Formula; System; Functional; Remark; Result
aqueous oxidation of the Ge-H bond of GeH(GeH3)2-H (a cluster model of germanium) by H2O2 with HF; 1 mol dm⁻³ preassociated etchant, 3 further water molecules treated explicitly, oxidation in one elementary step; ωB97M-V/SMD//B3LYP-D4; this method missed its lab check; "electronic energy change on forming the reactant complex from the isolated reactants -22.0 kJ mol⁻¹; electronic energy of the product complex relative to the isolated reactants -411.3 kJ mol⁻¹"
aqueous-phase scission of the silicon–oxygen bond in Si(OH)F₂-OSiH₃ (a molecular model for SiO₂) by the HF₂⁻ ion; no further explicit waters, etchant at 1 mol/L, associative path; ωB97M-V/SMD//B3LYP-D4; "this method missed its lab check; with so few waters the separated reactants lie too high, so the etchant seems too reactive"; "electronic energy change on forming the reactant complex from the isolated reactants -45.0 kJ mol⁻¹; electronic energy of TS1 (Si–F bond formation) relative to the isolated reactants -43.8 kJ mol⁻¹; electronic energy of the intermediate (IM, adduct) relative to the separated-reactant asymptote -76.0 kJ mol⁻¹; electronic energy of TS2 (Si-O bond cleavage and H transfer) relative to the separated reactants -27.4 kJ mol⁻¹; electronic energy of the product complex relative to the isolated reactants -93.7 kJ mol⁻¹"
reaction of the F⁻ anion with Si(GeH₃)₂F–GeH₃ (model compound for SiGe) that cleaves the Si–Ge linkage in water; explicit solvation by 3 further H2O, 1 mol dm⁻³ etchant, by an associative mechanism; ωB97M-V/SMD//B3LYP-D4; this method missed its lab check; "electronic energy change on forming the reactant complex from the isolated reactants -32.2 kJ mol⁻¹; ΔE_elec of the first intermediate (adduct) vs. separated reactants -61.2 kJ mol⁻¹; ΔE_elec of the Si–Ge bond-breaking transition state TS2 vs. separated reactants -20.7 kJ mol⁻¹; ΔE_elec of INT2 (bond broken, new group on the center) vs. separated reactants -23.4 kJ mol⁻¹; electronic energy of the third intermediate relative to the separated reactants (with the bond broken and a new group on the center) -22.1 kJ/mol; TS4 electronic energy for the H-transfer step referenced to the reactants at infinite separation -4.9 kJ mol⁻¹"
cleavage of the Si–N bond of the silicon nitride cluster model Si(NH₂)₂F-NHSiH₃ by HF in aqueous solution; explicit solvation by 6 further H2O, 1 mol dm⁻³ etchant, by an associative mechanism; ωB97M-V/SMD//B3LYP-D4; this method missed its lab check; "electronic energy change on forming the reactant complex from the isolated reactants -60.4 kJ mol⁻¹; electronic energy of TS1 (Si–F bond formation) relative to the isolated reactants -48.8 kJ mol⁻¹; ΔE_elec of the first intermediate (adduct) vs. separated reactants -122.4 kJ mol⁻¹; second-transition-state electronic energy ΔE measured from the isolated reactants (Si–O bond making) -71.4 kJ mol⁻¹; electronic energy change on forming the second intermediate (an adduct) from the isolated reactants -86.8 kJ mol⁻¹; electronic energy change from the separated reactants to transition state 3 (hydrogen transfer) -82.3 kJ mol⁻¹"
aqueous-phase HBr attack cleaving the Ti–N linkage of the Ti(OH)₃-NHTi(OH)₃ cluster representing an oxidized titanium nitride surface; pathway with the new ligand coordinating to the metal first, 3 additional explicit waters, preformed etchant complex at 1 mol/L; ωB97M-V/SMD//B3LYP-D4; "this method missed its lab check; includes the metal's uptake of water; the metal may hold too few waters; forms with a further bridge, which can be much lower, were left out"; "electronic energy change on forming the reactant complex from the isolated reactants -126.5 kJ mol⁻¹; relative electronic energy of the intermediate with the bond uncleaved and a new ligand other than water at the metal center (separated reactants = 0) -112.0 kJ mol⁻¹; ΔE_elec of the Ti–N bond-breaking transition state TS2 vs. separated reactants -83.4 kJ mol⁻¹; electronic energy of the product complex relative to the isolated reactants -145.3 kJ mol⁻¹"
the aqueous cleavage of the Ge-O bond of Ge(OH)3-OSi(OH)3 (a cluster model of SiGe's oxide) by OH⁻; 3 further explicit waters, etchant at 1 mol/L, associative path; ωB97M-V/SMD//B3LYP-D4; this method missed its lab check; "electronic energy change on forming the reactant complex from the isolated reactants -117.3 kJ mol⁻¹; electronic energy of the first transition structure (Ge–O formation accompanied by H transfer) measured from the reactants at infinite separation -99.7 kJ mol⁻¹; electronic energy of the intermediate (IM, adduct) relative to the separated-reactant asymptote -126.9 kJ mol⁻¹; ΔE_elec of the Ge–O bond-breaking transition state TS2 vs. separated reactants -94.6 kJ mol⁻¹; electronic energy of the product complex relative to the isolated reactants -104.9 kJ mol⁻¹"
HF-aided breaking of the Si-Si bond by H2O under aqueous conditions in silicon modeled as the cluster Si(SiH₃)₂(OH)-SiH₃; explicit solvation by 3 further H2O, 1 mol dm⁻³ etchant, by an associative mechanism; ωB97M-V/SMD//B3LYP-D4; this method missed its lab check; "electronic energy change on forming the reactant complex from the isolated reactants -33.0 kJ mol⁻¹; electronic energy of the first transition structure (Si–O formation accompanied by H transfer) measured from the reactants at infinite separation 50.9 kJ mol⁻¹; electronic energy of the intermediate (IM, adduct) relative to the separated-reactant asymptote 39.1 kJ mol⁻¹; electronic energy of the second transition state relative to the separated reactants (Si-Si breaks and 2 H transfers) 66.2 kJ/mol; electronic energy of the product complex relative to the isolated reactants -111.4 kJ mol⁻¹"
reaction in which HO₂⁻ in water oxidizes the silicon–silicon bond of the Si model cluster Si(SiH₃)₃-SiH₃; 3 additional explicit water molecules, 1 M etchant, stepwise oxidation; ωB97M-V/SMD//B3LYP-D4; "this method missed its lab check; a structure keeps a stray imaginary mode"; electronic energy change on forming the reactant complex from the isolated reactants -32.2 kJ mol⁻¹
Si-O bond cleavage in Si(OH)₃-OH by H₂F₃⁻ in aqueous solution; explicit solvation by 3 further H2O, 1 mol dm⁻³ etchant, by an associative mechanism; ωB97M-V/SMD//B3LYP-D4; this method missed its lab check; "electronic energy change on forming the reactant complex from the isolated reactants -53.2 kJ mol⁻¹; electronic energy of the first transition structure (Si–F formation accompanied by H transfer) measured from the reactants at infinite separation -10.4 kJ mol⁻¹; electronic energy of the intermediate (IM, adduct) relative to the separated-reactant asymptote -64.4 kJ mol⁻¹; ΔE_elec of the Si–O bond-breaking transition state TS2 vs. separated reactants -50.2 kJ mol⁻¹; electronic energy of the product complex relative to the isolated reactants -80.0 kJ mol⁻¹"
aqueous cleavage of the Al-N bond of [Al(OH)3-NH2]⁻ (a cluster model of AlN in an alkali) by water; extra explicit H2O: 3, medium: pure water, reaction: hydrolysis; ωB97M-V/SMD//B3LYP-D4; "this method missed its lab check; includes the metal's uptake of water; the metal may hold too few waters"; "electronic energy change on forming the reactant complex from the isolated reactants -117.5 kJ mol⁻¹; relative electronic energy of the Al–N cleavage transition state (separated reactants as zero) -100.8 kJ mol⁻¹; electronic energy of the product complex relative to the isolated reactants -116.2 kJ mol⁻¹"
aqueous oxidation of the Si-Si bond of SiF-Si across the dimer of a nine-atom cage cut from Si(100) and capped with H (a cluster model of silicon) by peracetic acid; 3 additional explicit water molecules, 1 M etchant, stepwise oxidation; ωB97M-V/SMD//B3LYP-D4; this method missed its lab check; "electronic energy change on forming the reactant complex from the isolated reactants -32.8 kJ mol⁻¹; electronic energy of the first transition structure (Si–O formation accompanied by H transfer) measured from the reactants at infinite separation 13.9 kJ mol⁻¹; electronic energy of the intermediate (IM, adduct) relative to the separated-reactant asymptote 1.4 kJ mol⁻¹; electronic energy of the second transition state relative to the separated reactants (Si-O forms, Si-Si breaks, O-O breaks and 2 H transfers) 15.1 kJ/mol; electronic energy of the product complex relative to the isolated reactants -551.9 kJ mol⁻¹"
breaking of the silicon-silicon bond in Si(SiH₃)(OH)₂-SiH₃ (a molecular model of silicon) by HCl under aqueous conditions; microsolvated by 3 additional H2O, c(preassociated etchant) = 1 mol/L, direct path without an adduct; ωB97M-V/SMD//B3LYP-D4; this method missed its lab check; "electronic energy change on forming the reactant complex from the isolated reactants -47.2 kJ mol⁻¹; electronic energy of the transition state relative to the separated reactants (Si-Cl forms, Si-Si breaks and 3 H transfers) 59.5 kJ/mol; electronic energy of the product complex relative to the isolated reactants -118.5 kJ mol⁻¹"
the aqueous cleavage of the Si-O bond of Si(OH)-O at a bridgehead of the cage Si(OSiH2O)3SiH (a cluster model of SiO2) by acid hydrolysis with H3O⁺; 3 further explicit waters, etchant at 1 mol/L, associative path; ωB97M-V/SMD//B3LYP-D4; "this method missed its lab check; probably too high, as the hydronium must stay beside the bond"; "electronic energy change on forming the reactant complex from the isolated reactants -34.8 kJ mol⁻¹; electronic energy of the first transition structure (Si–O formation accompanied by H transfer) measured from the reactants at infinite separation 11.6 kJ mol⁻¹; ΔE_elec of the first intermediate (adduct) vs. separated reactants 1.9 kJ mol⁻¹; ΔE(TS2, H transfer) relative to separated reactants 17.2 kJ mol⁻¹; electronic energy change on forming the second intermediate (an adduct) from the isolated reactants 13.6 kJ mol⁻¹; electronic energy of TS3 (Si–O bond cleavage and H transfer) relative to separated reactants 22.2 kJ mol⁻¹"
aqueous cleavage of the Si-O bond of Si(OH)-O at a corner of the cage Si4O6, whose other corners bear H (a cluster model of SiO2) by HF2⁻; explicit solvation by 3 further H2O, 1 mol dm⁻³ etchant, by an associative mechanism; ωB97M-V/SMD//B3LYP-D4; this method missed its lab check; "electronic energy change on forming the reactant complex from the isolated reactants -50.0 kJ mol⁻¹; electronic energy of TS1 (Si–F bond formation) relative to the isolated reactants -35.5 kJ mol⁻¹; electronic energy of the intermediate (IM, adduct) relative to the separated-reactant asymptote -68.0 kJ mol⁻¹; ΔE_elec of the Si–O bond-breaking transition state TS2 vs. separated reactants -46.6 kJ mol⁻¹; electronic energy of the product complex relative to the isolated reactants -123.5 kJ mol⁻¹"
the aqueous cleavage of the Si-Ge bond of Si(GeH3)3-GeH3 (a cluster model of SiGe) by F⁻; 3 further explicit waters, etchant at 1 mol/L, associative path; ωB97M-V/SMD//B3LYP-D4; this method missed its lab check; "electronic energy change on forming the reactant complex from the isolated reactants -25.0 kJ mol⁻¹; electronic energy of TS1 (Si–F bond formation) relative to the isolated reactants -0.4 kJ mol⁻¹; ΔE_elec of the first intermediate (adduct) vs. separated reactants -2.5 kJ mol⁻¹; ΔE_elec of INT2 (bond broken, new group on the center) vs. separated reactants 23.2 kJ mol⁻¹; electronic energy of the third transition state relative to the separated reactants (Si-O forms and H transfer) 57.3 kJ/mol; electronic energy of the product complex relative to the isolated reactants -52.5 kJ mol⁻¹"
the aqueous cleavage of the Si-Si bond of Si(SiH3)(OH)2-SiH3 (a cluster model of silicon) by H2F3⁻; 3 further explicit waters, etchant at 1 mol/L, associative path; ωB97M-V/SMD//B3LYP-D4; this method missed its lab check; "electronic energy change on forming the reactant complex from the isolated reactants -54.4 kJ mol⁻¹; electronic energy of the first transition state (Si–F bond formation with 3 hydrogen transfers) with respect to the isolated reactants -24.1 kJ mol⁻¹; electronic energy of the intermediate (IM, adduct) relative to the separated-reactant asymptote -36.8 kJ mol⁻¹; electronic energy of the second transition state relative to the separated reactants (Si-Si breaks and 4 H transfers) -11.5 kJ/mol; electronic energy of the product complex relative to the isolated reactants -176.6 kJ mol⁻¹"
oxidation of the Si-Si linkage in Si(OH)₃-SiH₃ (a molecular model of silicon) in aqueous media with H₂O₂ as the oxidant; 6 additional explicit water molecules, 1 M etchant, stepwise oxidation; ωB97M-V/SMD//B3LYP-D4; this method missed its lab check; "electronic energy change on forming the reactant complex from the isolated reactants -48.6 kJ mol⁻¹; electronic energy of the first transition structure (Si–O formation accompanied by H transfer) measured from the reactants at infinite separation 8.7 kJ mol⁻¹; electronic energy of the intermediate (IM, adduct) relative to the separated-reactant asymptote -1.2 kJ mol⁻¹; electronic energy of the second transition state relative to the separated reactants (Si-O forms, Si-Si breaks, O-O breaks and 2 H transfers) 30.3 kJ/mol; electronic energy of the product complex relative to the isolated reactants -603.5 kJ mol⁻¹"
breaking of the silicon-silicon bond in Si(SiH₃)₂(OH)-SiH₃ (a molecular model of silicon) by the OH⁻ ion in water; 1 further explicit water, etchant at 1 mol/L, associative path; ωB97M-V/SMD//B3LYP-D4; "this method missed its lab check; with so few waters the separated reactants lie too high, so the etchant seems too reactive"; "electronic energy change on forming the reactant complex from the isolated reactants -82.7 kJ mol⁻¹; electronic energy of the first transition structure (Si–O formation accompanied by H transfer) measured from the reactants at infinite separation -34.2 kJ mol⁻¹; ΔE_elec of the first intermediate (adduct) vs. separated reactants -73.0 kJ mol⁻¹; electronic energy change from the separated reactants to the second transition state, in which the Si–Si bond is cleaved -52.6 kJ mol⁻¹; ΔE_elec of INT2 (bond broken, new group on the center) vs. separated reactants -77.3 kJ mol⁻¹; electronic energy change from the separated reactants to transition state 3 (hydrogen transfer) -55.6 kJ mol⁻¹"
oxidative attack of aqueous H₂O₂ on the Ge–Si bond of the Ge(OSiH₃)₂(SiH₃)-SiH₃ cluster used to model SiGe below its native oxide; 3 additional explicit water molecules, 1 M etchant, stepwise oxidation; ωB97M-V/SMD//B3LYP-D4; this method missed its lab check; "electronic energy change on forming the reactant complex from the isolated reactants -41.1 kJ mol⁻¹; electronic energy of the first transition state relative to the separated reactants (Si-O forms, Ge-Si breaks and H transfer) 44.1 kJ/mol; electronic energy of the intermediate relative to the separated reactants (with the bond broken and nothing in its place) -9.3 kJ/mol; electronic energy of the second transition state relative to the separated reactants (Ge-O forms, O-O breaks and 2 H transfers) 29.7 kJ/mol; electronic energy of the product complex relative to the isolated reactants -492.9 kJ mol⁻¹"
aqueous cleavage of the Si-O bond of Si(OH)3-OSi(OH)3 (a cluster model of SiO2) by water (helped by NH4⁺); explicit solvation by 3 further H2O, 1 mol dm⁻³ etchant, by an associative mechanism; ωB97M-V/SMD//B3LYP-D4; this method missed its lab check; "electronic energy change on forming the reactant complex from the isolated reactants -71.4 kJ mol⁻¹; electronic energy of TS1 (Si–O bond formation) relative to the isolated reactants -23.1 kJ mol⁻¹; ΔE_elec of the first intermediate (adduct) vs. separated reactants -30.5 kJ mol⁻¹; ΔE(TS2, H transfer) relative to separated reactants -0.5 kJ mol⁻¹; electronic energy change on forming the second intermediate (an adduct) from the isolated reactants -1.3 kJ mol⁻¹; electronic energy change from the separated reactants to transition state 3 (hydrogen transfer) 7.4 kJ mol⁻¹"
Si-Si scission by H2O(l) (Si model cluster: SiH₂(OH)-SiH(SiH₃)₂); model with 3 extra explicit waters, reacting directly in pure water without forming an adduct; ωB97M-V/SMD//B3LYP-D4; this method missed its lab check; "electronic energy change on forming the reactant complex from the isolated reactants -34.5 kJ mol⁻¹; electronic energy of the first transition state relative to the separated reactants (Si-O forms, Si-Si breaks and H transfer) 30.1 kJ/mol; electronic energy of the post-cleavage intermediate (new group on the central atom) minus the sum of the electronic energies of the isolated reactants 9.1 kJ mol⁻¹; ΔE(TS2, H transfer) relative to separated reactants 18.5 kJ mol⁻¹; electronic energy of the product complex relative to the isolated reactants -122.4 kJ mol⁻¹"
W–O bond cleavage in WO₂(OH)-OWO₂OH (WO₃ cluster model) by HO₂⁻ in aqueous solution with the anion's O–O bond left intact; with 3 extra explicit water molecules and 1 M etchant, route where the new group first attaches to the metal; ωB97M-V/SMD//B3LYP-D4; "this method missed its lab check; includes the metal's uptake of water; the metal may hold too few waters; forms with a further bridge, which can be much lower, were left out"; "electronic energy change on forming the reactant complex from the isolated reactants -166.8 kJ mol⁻¹; first-intermediate electronic energy (after the metal binds a new group other than water, before bond cleavage) referenced to the reactants at infinite separation -169.0 kJ mol⁻¹; ΔE(TS2, H transfer) relative to separated reactants -159.3 kJ mol⁻¹; Eel(INT2) − Eel(separated reactants) with the bond intact and a new non-H2O ligand on the metal -161.5 kJ mol⁻¹; electronic energy change from the separated reactants to transition state 3 (W-O bond dissociation) -143.0 kJ mol⁻¹; electronic energy of the product complex relative to the isolated reactants -141.9 kJ mol⁻¹"
the aqueous oxidation of the Si-Si bond of Si(SiH3)F2-SiH3 (a cluster model of silicon) by H2SO5; 3 further explicit waters, etchant at 1 mol/L, its parts already together, multistep oxidation; ωB97M-V/SMD//B3LYP-D4; "this method missed its lab check; a structure keeps a stray imaginary mode"; electronic energy change on forming the reactant complex from the isolated reactants -30.6 kJ mol⁻¹
[Al(OH)₃-OSi(OH)₃]⁻ + OH⁻ reaction (Al–O bond cleavage, aqueous, cluster model of Al silicate); 3 more waters included explicitly, 1 mol dm⁻³ etchant, proceeds by hydrolysis; ωB97M-V/SMD//B3LYP-D4; "this method missed its lab check; continuum solvation is poor at so high a charge; includes the metal's uptake of water; the metal may hold too few waters; forms with a further bridge, which can be much lower, were left out"; "electronic energy change on forming the reactant complex from the isolated reactants -86.1 kJ mol⁻¹; relative electronic energy of the Al–O cleavage transition state (separated reactants as zero) -43.9 kJ mol⁻¹; electronic energy of the product complex relative to the isolated reactants -69.8 kJ mol⁻¹"
Si(OSiH₃)(OH)₂–OSiH₃ + H2O (aqueous Si–O cleavage assisted by H₂SO₄, SiO₂ cluster model); 1 M pre-complexed etchant, +3 explicit H2O, associative route; ωB97M-V/SMD//B3LYP-D4; this method missed its lab check; "electronic energy change on forming the reactant complex from the isolated reactants -48.7 kJ mol⁻¹; electronic energy of TS1 (Si–O bond formation) relative to the isolated reactants -2.6 kJ mol⁻¹; ΔE_elec of the first intermediate (adduct) vs. separated reactants -7.3 kJ mol⁻¹; electronic energy of the second transition state (2 hydrogen transfers) with respect to the isolated reactants 11.7 kJ mol⁻¹; electronic energy change on forming the second intermediate (an adduct) from the isolated reactants -2.0 kJ mol⁻¹; electronic energy of TS3 (Si–O bond cleavage and H transfer) relative to separated reactants 5.9 kJ mol⁻¹"
the aqueous cleavage of the Ga-O bond of Ga(OH)2(H2O)-OGa(OH)2(H2O) (a cluster model of Ga2O3) by H2PO4⁻; 3 further explicit waters, etchant at 1 mol/L, a path on which the metal first binds the new group; ωB97M-V/SMD//B3LYP-D4; "this method missed its lab check; includes the metal's uptake of water; the metal may hold too few waters; forms with a further bridge, which can be much lower, were left out"; "electronic energy change on forming the reactant complex from the isolated reactants -96.2 kJ mol⁻¹; electronic energy of TS1 (Ga–O bond formation) relative to the isolated reactants -77.9 kJ mol⁻¹; relative electronic energy of the intermediate with the bond uncleaved and a new ligand other than water at the metal center (separated reactants = 0) -117.2 kJ mol⁻¹; ΔE_elec of the Ga–O bond-breaking transition state TS2 vs. separated reactants -97.1 kJ mol⁻¹; electronic energy of the product complex relative to the isolated reactants -100.5 kJ mol⁻¹"
aqueous cleavage of the Si-O bond of SiF2-O in the ring SiF2O(SiH2O)2 (a cluster model of strained SiO2) by water; associative pathway in pure water, 3 extra explicit H2O; ωB97M-V/SMD//B3LYP-D4; this method missed its lab check; "electronic energy change on forming the reactant complex from the isolated reactants -29.3 kJ mol⁻¹; electronic energy of TS1 (Si–O bond formation) relative to the isolated reactants -14.3 kJ mol⁻¹; ΔE_elec of the first intermediate (adduct) vs. separated reactants -19.7 kJ mol⁻¹; ΔE(TS2, H transfer) relative to separated reactants -7.6 kJ mol⁻¹; electronic energy change on forming the second intermediate (an adduct) from the isolated reactants -17.6 kJ mol⁻¹; electronic energy of TS3 (Si–O bond cleavage and H transfer) relative to separated reactants -4.8 kJ mol⁻¹"
aqueous-phase scission of the gallium–arsenic bond in Ga(OH)₂(H₂O)-AsH₂ (a molecular model for GaAs) by the OH⁻ ion; 1 further explicit water, etchant at 1 mol/L, hydrolysis; ωB97M-V/SMD//B3LYP-D4; "this method missed its lab check; includes the metal's uptake of water; the metal may hold too few waters; with so few waters the separated reactants lie too high, so the etchant seems too reactive"; "electronic energy change on forming the reactant complex from the isolated reactants -125.1 kJ mol⁻¹; electronic energy of the first transition state relative to the separated reactants (Ga-O forms and Ga-As breaks) -37.5 kJ/mol; electronic energy of the intermediate relative to the separated reactants (with the bond broken and no new group other than water on the metal) -45.6 kJ/mol; ΔE(TS2, H transfer) relative to separated reactants -36.1 kJ mol⁻¹; electronic energy of the product complex relative to the isolated reactants -112.0 kJ mol⁻¹"
reaction of the OH⁻ ion with Si(GeH₃)₃-H (a cluster model of SiGe) in water that breaks the Si-H bond; explicit solvation by 3 further H2O, 1 mol dm⁻³ etchant, by an associative mechanism; ωB97M-V/SMD//B3LYP-D4; this method missed its lab check; "electronic energy change on forming the reactant complex from the isolated reactants -22.2 kJ mol⁻¹; electronic energy of TS1 (Si–O bond formation) relative to the isolated reactants -13.7 kJ mol⁻¹; ΔE_elec of the first intermediate (adduct) vs. separated reactants -38.0 kJ mol⁻¹; ΔE_elec of the Si–H bond-breaking transition state TS2 vs. separated reactants 15.8 kJ mol⁻¹; ΔE_elec of INT2 (bond broken, new group on the center) vs. separated reactants 7.7 kJ mol⁻¹; electronic energy change from the separated reactants to transition state 3 (hydrogen transfer) 10.8 kJ mol⁻¹"
Si–Si scission by F⁻(aq) at Si(OH)F-Si in a Si(100) cluster model (edge site, H-terminated Si10 cage); explicit solvation by 3 further H2O, 1 mol dm⁻³ etchant, by an associative mechanism; ωB97M-V/SMD//B3LYP-D4; this method missed its lab check; "electronic energy change on forming the reactant complex from the isolated reactants -53.6 kJ mol⁻¹; electronic energy of TS1 (Si–F bond formation) relative to the isolated reactants -57.5 kJ mol⁻¹; ΔE_elec of the first intermediate (adduct) vs. separated reactants -75.4 kJ mol⁻¹; ΔE_elec of INT2 (bond broken, new group on the center) vs. separated reactants -61.5 kJ mol⁻¹; electronic energy change from the separated reactants to transition state 3 (hydrogen transfer) -37.8 kJ mol⁻¹; electronic energy of the product complex relative to the isolated reactants -174.8 kJ mol⁻¹"
the aqueous cleavage of the Ge-O bond of GeH3-OH by HF; 3 further explicit waters, etchant at 1 mol/L, associative path; ωB97M-V/SMD//B3LYP-D4; this method missed its lab check; "electronic energy change on forming the reactant complex from the isolated reactants -23.8 kJ mol⁻¹; electronic energy of the first transition state (Ge–F bond formation with 2 hydrogen transfers) with respect to the isolated reactants 15.6 kJ mol⁻¹; ΔE_elec of the first intermediate (adduct) vs. separated reactants 15.0 kJ mol⁻¹; electronic energy of the second transition state (2 hydrogen transfers) with respect to the isolated reactants 15.1 kJ mol⁻¹; electronic energy change on forming the second intermediate (an adduct) from the isolated reactants -42.8 kJ mol⁻¹; electronic energy of the product complex relative to the isolated reactants -42.5 kJ mol⁻¹"
wet-etch step in which aqueous HF₂⁻ and NH₄⁺ together break the Ta-O bond of the Ta₂O₅ model TaO(OH)₂-OTaO(OH)₂; pathway with the new ligand coordinating to the metal first, 3 additional explicit waters, preformed etchant complex at 1 mol/L; ωB97M-V/SMD//B3LYP-D4; "this method missed its lab check; includes the metal's uptake of water; the metal may hold too few waters; forms with a further bridge, which can be much lower, were left out"; "electronic energy change on forming the reactant complex from the isolated reactants -132.8 kJ mol⁻¹; electronic energy of TS1 (Ta–F bond formation) relative to the isolated reactants -127.2 kJ mol⁻¹; first-intermediate electronic energy (after the metal binds a new group other than water, before bond cleavage) referenced to the reactants at infinite separation -189.2 kJ mol⁻¹; second-transition-state electronic energy ΔE measured from the isolated reactants (Ta–F bond making) -168.2 kJ mol⁻¹; Eel(INT2) − Eel(separated reactants) with the bond intact and a new non-H2O ligand on the metal -245.6 kJ mol⁻¹; E_rel of TS3 (3 H transfers, electronic energy, zero at isolated reactants) -172.3 kJ mol⁻¹"